HF attack in aqueous solution that breaks the Si–Si bond of the silicon model compound SiH$_3$-SiH$_3$, with 6 extra explicit water molecules and 1 M etchant, via an associative route
functional: DLPNO-CCSD(T)/CBS//B3LYP-D4 plus ωB97M-V/SMD solvation
remark: this method missed its lab check
relative Gibbs energy of the pre-reactive complex (25 °C, separated reactants as zero): 32.5 kJ/mol
free energy of the Si–F bond-forming transition state TS1 relative to the isolated reactants at 25 °C: 95.7 kJ/mol
Gibbs free energy of the intermediate (adduct) relative to the separated reactants at 25 °C: 83.0 kJ/mol
Gibbs free energy of TS2 (Si–Si cleavage with 2 H transfers) relative to the separated reactants at 25 °C: 103.9 kJ/mol
relative Gibbs energy of the post-reaction complex (25 °C, separated reactants as zero): -55.7 kJ/mol

trinickel silicide (space group No. 221), He$_\text{i}$ diffusion
functional: r2SCAN+rVV10 on rescaled r2SCAN geometries
remark: not checked against measurements
E$_m$ (3D diffusion, without ZPE): 0.48 eV
activation energy for three-dimensional migration including r2SCAN zero-point energy: 0.45 eV

reaction Si2H6* → SiH3SiH2* + H* on Si-terminated IrSi(011) (axes b < a < c) precovered with 4.4 PF3 per nm², surface cell area 1.57 nm²
functional: harmonic transition-state theory on RPBE//rev-vdW-DF2
remark: the saddle has no imaginary mode on a rigid slab; the reactant is unbound in this method, so this means little
lg(k$_{fwd}$/s⁻¹) at 200 °C: 0.1
lg(k$_{fwd}$/s⁻¹) at 300 °C: 1.7
lg(k$_{fwd}$/s⁻¹) at 400 °C: 2.8

4H-silicon carbide, Cl-Be pair (Cl$_\text{C}$–Be$_\text{Si}$), at the hexagonal C site and the quasi-cubic Si site, total magnetic moment 0 μB (charge +1) and 1 μB (charge 0), metastable state of charge +1
functional: DD-r2SCAN
remark: the carrier changes its orbital on the way; from an extrapolated curve; such barriers missed their lab check, and real ones can be far lower
classical h⁺ capture barrier (CCD curve crossing, q$_{initial}$ = 0): 1.87 eV